DFT results

Compound  Symmetry  System  Method  Remark  Result
otherwise H-covered 4H-SiC(0001) with bilayer steps  -  reaction SiCl3CH3(g) → SiCl2CH3* + Cl* (dissociative adsorption) at two neighbouring atoms of a step's edge (bare C and bare C), 2.62 nm² cell  transition-state theory on r2SCAN+rVV10  this method missed its lab check on barriers; a spin crossing wasn't calculated; the saddle may be that of another motion  log10 of the rate of crossing the barrier in s⁻¹ (from the gas at 1 Torr, per free site, 1100 °C) -3.9; log10 of the rate of crossing the barrier in s⁻¹ (from the gas at 1 Torr, per free site, 1350 °C) -3.2; log10 of the rate of crossing the barrier in s⁻¹ (from the gas at 1 Torr, per free site, 1600 °C) -2.6; log10 of the rate constant of crossing the barrier in s⁻¹ (from the adsorbed state, 1100 °C) 5.5
monoclinic ZrO2  P21/c  Ge(Zr)–N(O) center, charge -1, on the O site with 4 Zr at 2.15 to 2.27 Å, atom: Zr with 6 O at 2.06 to 2.28 Å and 1 N at 2.26 Å, 2.3 Å from the defect  PBEsol ΔSCF on r2SCAN geometries  such values missed their lab check, which had only other elements  core-level Zr 3d binding-energy shift (relative to the perfect crystal) -0.58 eV
the reaction CH3NC(CH2)NCH2* → CH3NCCH2* + CH2N* on Si-terminated NiSi2(111)  -  -  optB88-vdW//rev-vdW-DF2  not checked against measurements  reaction energy (each species adsorbed separately) 0.37 eV
low-density a-InGaZnO4 (ρ = 5.24 g/cm³)  -  Zn atom (bonded to 4 O at 1.92 to 2.09 Å), melt-quench model no. 1, without defects  r²SCAN  such values missed their lab check; a learned potential made the glass  quadrupole coupling C_Q of ⁶⁷Zn 30.6 MHz; field-gradient asymmetry η 0.47